freestanding (101)-oriented rutile TiO2 (P42/mnm) film 2 cation layers thick, nothing adsorbed on either face / r²SCAN+rVV10 (remark: not checked against measurements) / surface energy per unit area (mean of both faces): 1.31 J m⁻² / absolute electrostatic potential energy difference between the vacuum regions on either side of the slab: 0.00 eV
freestanding 6-cation-layer (001) slab cleaved from bulk C2/m β-Ga2O3, 2×1 slab with HF adsorbed on both sides, 4 per 37 Å² on each, indexed to a 12.2 × 3.0 × 5.8 Å cell / one-shot HSE06 on r²SCAN+rVV10 orbitals and geometries (remark: not checked against measurements) / surface energy per unit area (mean of both faces, relative to the crystal and free HF at 0 K): -0.86 J m⁻² / energy relative to the bulk β (C2/m) phase and free HF at 0 K: -166.2 meV per cation / integral adsorption energy per HF, starting from the uncovered film (negative for exothermic uptake): -1.340 eV
a free-standing (111) film of 5 cation layers cut from monoclinic (P21/c) Hf0.5Zr0.5O2, Hf and Zr in alternate planes, at +3% biaxial strain, bare / PBEsol on r²SCAN+rVV10 geometries (remark: not checked against measurements) / surface energy per unit area (mean of both faces, relative to the equally strained crystal): 1.43 J m⁻² / energy above the unstrained bulk P21/c phase: 520.4 meV per cation / energy of the bulk counterpart under the same strain above the strain-free bulk P21/c phase: 57.1 meV per cation / absolute electrostatic potential energy difference between the vacuum regions on either side of the slab: 0.02 eV
free-standing (010) slab of monoclinic (P21/c) HfO2 with 6 cation layers, HCl coverage of 1 per 26 Å² on each side / LDA on r²SCAN+rVV10 geometries (remark: not checked against measurements) / surface energy per unit area (mean of both faces, relative to the crystal and free HCl at 0 K): 0.72 J m⁻² / ΔE vs. bulk m-phase (P21/c) and free HCl at 0 K: 197.8 meV per cation / integral adsorption energy per HCl, starting from the uncovered film (negative for exothermic uptake): -1.663 eV
free-standing (001) slab of tetragonal (P42/nmc) ZrO2 with 6 cation layers, indices based on a 3.6 × 3.6 × 5.2 Å unit cell, 1×2 in-plane supercell, no adsorbates / r²SCAN on r²SCAN+rVV10 geometries (remark: not checked against measurements) / surface energy per unit area (mean of both faces): 1.38 J m⁻² / energy difference E − E_m (m: bulk monoclinic P21/c phase): 451.6 meV per cation / energy of the parent bulk crystal relative to the bulk monoclinic (P21/c) phase: 79.8 meV per cation / absolute electrostatic potential energy difference between the vacuum regions on either side of the slab: 0.00 eV
niobium trialuminide (space group I4/mmm), (101) surface plane, outer planes as cut: Al/Nb/Al/Al at depths of 0.0/0.9/1.8/2.6 Å, axes: 3.8 × 3.8 × 8.6 Å / optB88-vdW//rev-vdW-DF2 (remark: not checked against measurements) / surface energy per unit area (at mid-range chemical potentials): 2.38 J m⁻²
copper dialuminide (space group I4/mcm), (101) surface plane, outer planes as cut: Al/Cu/Al/Al at depths of 0.0/0.3/0.7/1.9 Å, axes: 6.0 × 6.0 × 4.9 Å / optB88-vdW//rev-vdW-DF2 (remark: not checked against measurements) / surface energy per unit area: 1.14 J m⁻²
Al3Ni2 (space group P-3m1), (10-10) surface plane, outer planes as cut: AlNi/Al/AlNi/AlNi at depths of 0.0/1.2/2.3/3.5 Å, axes: 4.0 × 4.0 × 4.9 Å / rev-vdW-DF2 (remark: not checked against measurements) / surface energy per unit area: 2.31 J m⁻²